Calculations on Rh3Sb in I4/mmm with DFT-r2SCAN yield a mean atomic volume of 15.1 Å^3/atom.

Calculations on GeSi5 in Imm2 (uniaxial ε_[001] = +3%, ε⊥ = 0) with WC yield a calculated Eg^dir of 1.045 eV.

Calculations on CaPdNiP2 in I-4m2 (uniaxially strained by +1.2% along [001]) with DFT-PBEsol (remark: without LO-TO splitting) yield an ω_max(Γ) of 401 cm^-1.

With DFT-PBEsol, we obtain for CsMgAgSe2 in Cmme (remark: without LO-TO splitting) an ω_max(Γ) of 336 cm^-1.